Computed values

Compound & Case & Theory & Remark & First moment of the minority-spin Zr d-derived conduction-band level, measured from the VBM [eV] & E_min − E_VBM of the minority-spin Zr d level in the conduction band [eV] & Maximum energy of the minority-spin Zr d level within the conduction band above the VBM [eV] & Occupancy f of the Zr-d level in the CB (minority spin) [%] & on-site Zr contribution to the minority-channel Zr d state in the conduction band [%] \\
\hline
GaAs (space group F-43m) doped with 3.4×10²⁰ cm⁻³ Zr occupying 1.56% of the Ga sublattice & periodic array of neutral dopants, at the undoped r2SCAN lattice, no spin-orbit coupling & r²SCAN & not checked against measurements; dopant states pin the Fermi level, so the carrier count is an estimate & 1.76 & 1.60 & 1.90 & 0.0 & 49 \\